crystal & symmetry & theory & remark & result \\
\hline
Cu1 Mn1 Rb1 Te2 & I$\bar{4}$m2 & hybrid DFT (HSE06) & - & calculated band gap 1.78 eV \\
Co1 Ni1 Pt10 & P2/m & DFT (PBEsol) & not the ground state & average DOS within approximately ±0.4 eV of the Fermi level 1.217 states/eV per atom; degree of spin polarisation around E$_F$ -19.44 %; largest atomic spin magnetic moment 2.041 μB \\